DFT results

Formula, Space group, Case, Functional, Remark, Result
B-Ta2O5, C2/c, Cu on Ta's site, r²SCAN, this charge state isn't settled, "nearest-neighbour distance dNN of Cu (neighbour: O), charge +4 1.86 Å; off-center displacement of Cu (charge state +4) 0.57 Å"
magnesium aluminum oxide spinel, -, Al-site Cu, HSE, -, "nearest-neighbour distance dNN of Cu (neighbour: O), charge -2 2.16 Å; off-center displacement of Cu (charge state -2) 0.07 Å"